1. ordered Ga<sub>0.5</sub>Al<sub>0.5</sub>Sb (P-4m2), Mo<sub>Ga</sub> center, atomically ordered alloy: r2SCAN+rVV10 (remark: this charge state isn't settled) Bader charge on Mo for defect charge state q = 0 0.57 e, Bader charge on Mo for defect charge state q = -1 0.40 e